Calculated properties

substitutionally Te-doped InAlP$_{2}$ (P-4m2, 3.12% of P sites, 6.8×10²⁰ cm⁻³), ordered alloy, periodic dopants in charge state q = 0, undoped lattice parameters from r2SCAN, w/o SOC
functional: LAK on r2SCAN geometries
remark: the same calculation in HSE06 missed its lab check
theoretical change in the band gap (undoped host with as many electrons in jellium): 0.001 eV

reaction Si2Cl6* → 2 SiCl3* on Co/Si-terminated CoSi(100) precovered with 1.3 iPr-amd per nm², 1.56 nm² cell, iPr-amd: N,N'-diisopropylacetamidinate
functional: harmonic transition-state theory on RPBE//rev-vdW-DF2
remark: only an estimate, as no saddle converged; may be too fast, as any rise to the separated fragments isn't counted; the reactant is unbound in this method, so this means little
log10 of the forward rate constant in s⁻¹ (200 °C): -0.3
log10 of the forward rate constant in s⁻¹ (300 °C): 2.0
log10 of the forward rate constant in s⁻¹ (400 °C): 3.5

reaction CH$_{2}$NH* → CH$_{2}$N* + H* on Al-terminated D023-ZrAl$_{3}$(110)
functional: r2SCAN+rVV10//rev-vdW-DF2
remark: not checked against measurements
reaction energy (each species adsorbed separately): -0.47 eV

hydroxyl-covered anatase TiO$_{2}$(001) with a terminal OH density of 4.7 × 10¹⁴ cm⁻², surface Ti atom (bonded to 6 O; 1.5 Å below the adsorbate-free surface's top heavy atom) beside the adsorbed product of the step O-H* + Ti(OMe)4 → O-Ti(OMe)3* + MeOH, at a coverage of 0.78/nm²
functional: PBEsol ΔSCF on r2SCAN+rVV10 geometries
remark: its lab check passed, but had no case like this; the real surface's full reconstruction is left out; its calibration, in a metal, may not carry over; the product may have lower forms; less sure, as electrons probably drifted into a level that the hole pulls down; less sure for a transition metal in a compound
core-level Ti 2p3/2 binding energy (from the vacuum level of the adsorbate-free surface, calibrated to one measured line): 463.06 eV

rhombohedral ZnInGaO$_{4}$ in R3m, gallium-site beryllium, ordered model, q = +1
functional: HSE06 (partly with r2SCAN force constants) + T-matrix
remark: not checked against measurements; the defect's scattering is probably a little low; a charged defect's resonance can depend on the cell's size; the real, disordered material conducts heat much less well
lowest resonant phonon-scattering frequency (sharp or broad, from the scattering phase shifts): 2.2 THz

amorphous In-Zn-O with In:Zn = 2:1, O atom (bonded to 4 In and 1 Zn; to 3 In and 1 Zn without the defect; 3.93 Å from the defect) at interstitial H (charge -1; as a hydroxyl; nearest metals In at 2.6 Å, In at 2.8 Å, In at 2.8 Å, In at 2.8 Å and In at 3.2 Å)
functional: HSE06 on r2SCAN geometries
remark: such values missed their lab check; a learned potential made the glass; it may ionize in a larger cell; metals trap two of the electrons, and in HSE06 such forms are almost never as stable as charge +1; includes a lasting rearrangement of the glass
quadrupole coupling C_Q of ¹⁷O: 2.17 MHz

fluorinated ($\bar{1}$11) facet of m-HfO$_{2}$ (θ_F = 18.3 nm⁻²), surface Hf atom (bonded to 4 F and 4 O; 2.2 Å below the adsorbate-free surface's top heavy atom) beside intact adsorbed dicobalt hexacarbonyl tert-butylacetylene, at a coverage of 0.76/nm²
functional: r2SCAN ΔSCF on r2SCAN+rVV10 geometries
remark: its lab check passed, but had no case like this; the surface is metastable, as it has a lower form; its calibration, in a metal, may not carry over; a bond of the surface opens; less sure, as electrons probably drifted into a level that the hole pulls down; less sure for a transition metal in a compound
core-level Hf 4f7/2 binding energy (from the vacuum level of the adsorbate-free surface, calibrated to one measured line): 24.73 eV

c-BAs, boron-site cadmium, Δμ$_{i}$ = 0 for all elements, relative to the elemental phases
functional: r2SCAN with HSE06 band edges
remark: not converged with the cell's size; not checked against measurements
formation energy with Fermi level in mid gap: 3.62 eV
most stable charge with Fermi level in mid gap: -1 e

gas-phase reaction TiBr$_{2}$Cl$_{2}$ + HCl → TiBrCl$_{3}$ + HBr
functional: transition-state theory with Eckart tunneling on CCSD(T)//ωB97X-D3(BJ)
remark: the same calculation in ωB97M-V missed its lab check on rates; its basis overbinds saddles with such heavy atoms, so the barrier is probably too low
log10 of the rate constant in cm³ molecule⁻¹ s⁻¹ (100 °C, high-pressure limit): -22.0
log10 of the rate constant in cm³ molecule⁻¹ s⁻¹ (200 °C, high-pressure limit): -20.0
log10 of the rate constant in cm³ molecule⁻¹ s⁻¹ (300 °C, high-pressure limit): -18.7
log10 of the rate constant in cm³ molecule⁻¹ s⁻¹ (400 °C, high-pressure limit): -17.8

amorphous Co$_{65}$W$_{35}$ (a-Co$_{65}$W$_{35}$), rapid quench from the liquid, moments initialised ferromagnetically
functional: LDA on PBEsol geometries
remark: not fully relaxed; a learned potential made the glass
mean size of an atom's magnetic moment: 0.08 μB
largest size of an atom's magnetic moment: 1.15 μB

orthorhombic Si$_{2}$CN$_{4}$ in Aea2, carbon-site lead
functional: r2SCAN with HSE06 band edges
remark: spin-orbit coupling matters here, and is left out; a charge may not be stable; an unsure finite-size correction; the carriers may be the host's own; the host's gap may be too narrow
transition level above valence band (-2/-3): 5.68 eV
transition level below conduction band (-2/-3): 0.09 eV

the gas-phase ion-pair formation e⁻ + PtCpMe3 → PtCpMe2⁺ + CH3⁻ + e⁻
functional: PBE0-D3(BJ)//ωB97X-D3(BJ)
remark: not checked against measurements
thermochemical threshold energy at 0 K: 9.15 eV

a single Ir adatom on monolayer WSe2
functional: rev-vdW-DF2
remark: the same calculation in r2SCAN+rVV10 missed its lab check on barriers
hopping diffusion barrier in the easiest direction: 1.118 eV

BCl$_{3}$ adsorbate on a clean IrO$_{2}$(110) substrate, molecular adsorption, coverage 0.83 nm⁻²
functional: rev-vdW-DF2
remark: the thin slab distorts; at best metastable, as a reacted form is lower in r2SCAN+rVV10
shortest bond from adsorbate Cl to surface Ir: 2.35 Å

α-Al$_{2}$O$_{3}$ in R$\bar{3}$c, yttrium–carbon complex (Y$_{\mathrm{Al}}$–C$_{\mathrm{O}}$), charge -1, spin 1/2, about C1 symmetry, nucleus: Al with 5 O at 1.85 to 2.04 Å and 1 C at 1.91 Å, 1.91 Å from the atom with the most spin
functional: PBEsol on HSE06 geometries
quadrupole coupling eQVzz/h of ²⁷Al: -13.8 MHz
net spin on the atom (in its Voronoi cell): 0.012 electrons

hydrolytic cleavage of the silicon–oxygen bond of the SiO$_{2}$ model compound Si(OH)$_{3}$-OSi(OSiH$_{3}$)$_{3}$ by H2O in an aqueous medium, pure water, 3 explicit water molecules added, via the associative pathway
functional: r2SCAN-D4/SMD//B3LYP-D4
remark: this method missed its lab check
Gibbs energy of the reactant complex relative to the separated reactants (25 °C): 6.8 kJ/mol
Gibbs energy of the first intermediate relative to the separated reactants (adduct, 25 °C): 46.2 kJ/mol
Gibbs energy of the second intermediate relative to the separated reactants (adduct, 25 °C): 68.6 kJ/mol
Gibbs energy of the third transition state relative to the separated reactants (H transfer, 25 °C): 67.5 kJ/mol
Gibbs energy of the third intermediate relative to the separated reactants (adduct, 25 °C): 71.2 kJ/mol
Gibbs energy of the product complex relative to the separated reactants (25 °C): 23.3 kJ/mol

molybdenum thermal ALD on the Mo(321) surface by alternating Mo(CO)₆ and N₂H₄ pulses, doses: 10 Pa for 2 s then 100 Pa for 10 s, with 5 s purges
functional: a mean-field microkinetic model on RPBE//rev-vdW-DF2 (worse than guessing on published processes)
remark: this model missed its lab check; every site acts as a step edge in the model; the model has no sink for the precursor's carbon, so any that stays limits growth; saturation is unsure, as dense layers rebuild the surface; self-limited growth, with solid C favoured; the precursor alone deposits more if its residues can form a compound; not yet steady; growth that counts as self-limited may still rise with the dose
net Mo growth per cycle (200 °C): 7.7 atoms/nm²

amorphous In-Ga-Zn oxide (In:Ga:Zn = 3:1:1), Ga atom (bonded to 4 O; 2.99 Å from the defect) at an O vacancy holding one H (charge +1; as H on metal; the missing O was bonded to 2 In, 1 Ga and 1 Zn; nearest metals Ga at 1.7 Å, In at 2.2 Å, In at 2.3 Å, Zn at 2.7 Å and Ga at 3.2 Å)
functional: LAK on r2SCAN geometries
remark: such values missed their lab check; a learned potential made the glass; includes a lasting rearrangement of the glass; the sign means little, as η is near 1
quadrupole coupling C_Q of ⁷¹Ga: 14.6 MHz

alpha-quartz SiO$_{2}$ in P3$_{2}$21, sodium–aluminum complex (Na$_{\mathrm{i}}$–Al$_{\mathrm{Si}}$), charge -1, spin 1/2, about C1 symmetry, nucleus: O with 2 Si at 1.60 to 1.61 Å, 3.83 Å from the atom with the most spin
functional: r2SCAN on HSE06 geometries
remark: this charge is never the stable one
quadrupole coupling eQVzz/h of ¹⁷O: -5.14 MHz
net spin on the atom (in its Voronoi cell): 0.028 electrons

near-interfacial V_O defect with one H atom added, a-HfO$_{2}$ on a-SiO$_{2}$, a-HfO$_{2}$ side of interface 1, d = 2.0 Å
functional: HSE
remark: one site in one model; this method missed its lab check
isotropic Hf-177 hyperfine coupling of the atom with the most spin (charge state 0): 272.4 MHz

nitrogen-doped polar orthorhombic ZrO$_{2}$ (space group Pca2_1), N on 3.12% of anion sites, compensating V_O on 1.56% of O sites, (001) film, +2% biaxial strain, Zr$_{32}$O$_{61}$N$_{2}$ supercell, uniform switching with polar and spacer layers exchanging roles
functional: r2SCAN+rVV10
mean travel of the anions relative to the cations: 0.501 Å
effective charge of an anion over its travel: -1.91 e

rhombohedral Sb$_{2}$Te$_{3}$ in R$\bar{3}$m, interstitial palladium
functional: DD-RSH-CAM
distance from the Pd atom to its nearest neighbour, Te (charge 0): 2.84 Å

β-Si$_{3}$N$_{4}$, aluminum–aluminum complex (Al$_{\mathrm{Si}}$–Al$_{\mathrm{Si}}$), charge -1, spin 1/2, about Cs symmetry, nucleus: N with 1 Si at 1.73 Å and 2 Al at 1.87 Å, with the most spin
functional: HSE
net p spin on the atom (in its PAW sphere): 0.497 electrons

cubic Mg$_{3}$CdTe$_{4}$ in P$\bar{4}$3m, interstitial oxygen, alloy with an ordered atomic arrangement
functional: r2SCAN+rVV10
Bader charge of the O atom (defect charge +1): -1.40 e
Bader charge of the O atom (defect charge 0): -1.41 e
Bader charge of the O atom (defect charge -2): -1.67 e

hexagonal NbB$_{2}$ in P6/mmm, vacancy-mediated migration of tantalum, substitutional on the Nb site, paired with V_Nb
functional: RPBE on r2SCAN geometries
remark: not checked against measurements
solute-vacancy binding energy (positive if they attract): 0.06 eV

the reaction AlH3I* → AlH2I* + H* on Al/Cu-terminated θ-CuAl2(101)
functional: harmonic transition-state theory on rev-vdW-DF2
remark: this method missed its lab check on barriers; no saddle was found on the path
log10 of the forward rate constant in s⁻¹ (200 °C): 11.8
log10 of the forward rate constant in s⁻¹ (300 °C): 12.1
log10 of the forward rate constant in s⁻¹ (400 °C): 12.3
log10 of the backward rate constant in s⁻¹ (300 °C, per site at unit coverages): 10.2

interstitial H in amorphous Al-Sn-Zn oxide (Al:Sn:Zn = 1:2:4), charge -1, with H bonded to Zn at 1.60 Å, Zn at 1.71 Å, and 2.28 Å from the nearest O
functional: r²SCAN
remark: a learned potential made the glass; this method's wavenumbers just missed their lab check
highest harmonic wavenumber of H: 1741 cm-1
Bader charge of H: -0.41 e

N-decorated V_O near the interface of amorphous Al$_{2}$O$_{3}$ on ZnO(11$\bar{2}$0), d$_{int}$ = 0.5 Å (in ZnO, from interface #1)
functional: HSE
remark: one site in one model; not checked against measurements
binding energy (positive if bound) relative to a free N atom (charge +2 before and after): 1.94 eV
binding energy (positive if bound) relative to a free N atom (charge +1 before and after): 3.49 eV
binding energy (positive if bound) relative to a free N atom (charge 0 before and after): 4.41 eV
binding energy (positive if bound) relative to a free N atom (Fermi level at mid-gap of ZnO): 2.91 eV
binding energy (positive if bound) relative to a free N atom (Fermi level at the CBM of ZnO): 5.90 eV

amorphous Al$_{2}$O$_{3}$ layer between (001)-oriented TaN electrodes, Al atom (bonded to 4 O at 1.78 to 1.90 Å and 1 N at 1.95 Å; 2.4 Å into the amorphous Al2O3 from the electrode's outer plane) in a stack
functional: LAK ΔSCF on r2SCAN geometries
remark: atoms' shifts narrowly missed their lab check; one small model of the interface; the stack has a lower, rebuilt form; the shift's zero is unsure by a few tenths of an eV; the frozen core made Al's shifts 12% off in test molecules
core-level Al 2p binding-energy shift (relative to the mean line 3 to 5.5 Å from the metal in the amorphous Al2O3): -0.26 eV

bare TiN(100), W atom (in Cl4W; bonded to 4 Cl, and to N and Ti of the surface) of reacted WCl6 (split into Cl4W (on N and Ti) and 2 × Cl (on Ti)), coverage 0.86 per nm²
functional: r2SCAN on r2SCAN+rVV10 geometries
remark: other products may be lower
Bader charge of W (ground state): 1.47 e
Bader charge of W (with the core hole, counting its charge): 1.08 e
adsorbate's gain of Bader electrons with the core hole (which overstates the charge transfer): 1.22

substitutionally doped 2H-WSe$_{2}$ (P63/mmc, F on Se, site fraction 6.25%, N_F = 2.0×10²¹ cm⁻³), 3D bulk layered phase, charge-neutral ordered dopants, undoped r2SCAN+rVV10 cell, dopant site with only a mirror plane (m), no spin-orbit
functional: r2SCAN on r2SCAN+rVV10 geometries
remark: not checked against measurements; another form is close in energy, and other methods may prefer it
share of the conduction band edge on F: 2.4 %
spin splitting of the conduction band edge (minority minus majority): -0.010 eV

TiN/o-Hf$_{0.5}$Zr$_{0.5}$O$_{2}$/TiN stack in short circuit ((001)-oriented Pca2_1 film, N-terminated (111) electrodes), 8 cation planes thick, ordered alloy, rock-salt TiN strained to fit the film, abrupt single-domain model, polarization counted from cubic fluorite, with 1/2 O added and 1/2 H added for each outermost cation at its top interface, at the bottom electrode
functional: r2SCAN+rVV10
remark: this method missed its lab check; an electrode reconstructed; includes any change in the interface's bonding
change in the electron barrier on polarization switching (pointing away from the electrode minus toward it): -2.25 eV
effective screening length: -0.161 Å